With RPBE, we obtain for Ni3Sn-type Mg3Cd(0001) surface (d_slab = 5.1 Å) a density of states within about 0.2 eV of the Fermi level of 0.371 states/eV per atom.
With RPBE, we obtain for the (010) surface of Ti2NbN3 (Immm) (6.5 Å film) a density of states within about 0.2 eV of the Fermi level of 0.426 states/eV per atom.
Calculations on CoAuSi2(100) surface (Pmn21, no. 31) (d_slab = 3.5 Å) with PBE yield a density of states within about 0.2 eV of the Fermi level of 0.391 states/eV per atom.
With PBE+D3(BJ), we obtain for a two-dimensional structure of PdTaNbSe6 (Cm, no. 8) (2-layer) a density of states within about 0.2 eV of the Fermi level of 0.186 states/eV per atom.
Calculations on NbWTe4 (Cm, no. 8) with PBE yield a density of states within about 0.2 eV of the Fermi level of 0.512 states/eV per atom.
With PBE, we obtain for TiCoSi(001) surface (Pnma, no. 62) (d_slab = 6.9 Å) a density of states within about 0.2 eV of the Fermi level of 1.169 states/eV per atom.
Calculations on the (100) surface of Ti2SiGe3 (C2) (8.6 Å film) with PBEsol yield a density of states within about 0.2 eV of the Fermi level of 0.519 states/eV per atom.
Calculations on Nb3Mo4(110) surface (C2/m, no. 12) (d_slab = 8.7 Å) with PBE yield a density of states within about 0.2 eV of the Fermi level of 0.774 states/eV per atom.
Calculations on TiClF(11-20) surface (P63/mmc, no. 194) (d_slab = 4.0 Å) with LDA yield a density of states within about 0.2 eV of the Fermi level of 1.335 states/eV per atom, a spin polarisation near the Fermi level of 74.76 % and a largest spin moment on one atom of 0.736 μB.
With LDA, we obtain for NbCo2Al(110) surface (P4/mmm, no. 123) (d_slab = 7.8 Å) a density of states within about 0.2 eV of the Fermi level of 1.110 states/eV per atom.
With PBEsol, we obtain for the (001) facet of niobium dioxide (NbO2) (C2/m, no. 12) (d_slab = 18.9 Å) a density of states within about 0.2 eV of the Fermi level of 0.381 states/eV per atom.
Calculations on BaMn2P2(101) surface (I4/mmm, no. 139) (d_slab = 3.6 Å) with PBEsol yield a density of states within about 0.2 eV of the Fermi level of 0.916 states/eV per atom, a spin polarisation near the Fermi level of -56.04 % and a largest spin moment on one atom of 2.577 μB.